- CrB-type zirconium monosilicide: DFT (r2SCAN) calculated VBM–CBM gap 0.00 eV [experiment: ZrSi (phase not stated): band gap = 0 eV (metallic, no gap)]
- Au(100)/BaZrO3(100) junction: r2SCAN+rVV10 d_min (film–substrate) 2.55 Å, potential step due to the interface dipole 1.50 eV
- β-Al0.25In0.5Ga1.25O3/β-Al0.5In0.5GaO3 heterojunction on a (010) β-Ga2O3 substrate: a dielectric-dependent hybrid with spin–orbit coupling band offset CBM(β-Al0.5In0.5GaO3) − CBM(β-Al0.25In0.5Ga1.25O3) 0.172 eV, calculated band gap Eg of β-Al0.25In0.5Ga1.25O3 4.58 eV, calculated band gap Eg of β-Al0.5In0.5GaO3 4.69 eV
- F-43m CuCl(110) on I-42d CuGaS2(110): r2SCAN+rVV10 work of interfacial separation 0.802 J m-2, d_min (film–substrate) 2.17 Å, potential step due to the interface dipole -0.143 eV
- ScB2(0001)/4H SiC(0001)B junction, lattice match 3: r2SCAN+rVV10 (remark: this method failed a lab check: work of separation) work of interfacial separation 5.87 J m-2
- C2 N1 Ta6 (space group P-31m, #162): r2SCAN+rVV10 energy released on reaction with solid magnesium 0.00 eV per Mg atom, first-step magnesium uptake by weight of starting material 0.0 %
- RhTe(10-10)/AlGaN2(100) [wurtzite (11-20)] junction: r2SCAN+rVV10 (remark: this method failed a lab check: work of separation) work of interfacial separation 0.809 J m-2
- Pd(001)/β-gallia-structured Al2O3(100): r2SCAN+rVV10 equilibrium interfacial distance d0 2.37 Å